DFT results

With DFT-r2SCAN, we obtain for a 2D slab of TaS2 (tantalum(IV) sulfide) (bilayer, parallel stacking, S above subsurface S) an electronic density of states near the Fermi level (within about 0.2 eV) of 0.518 states/eV per atom.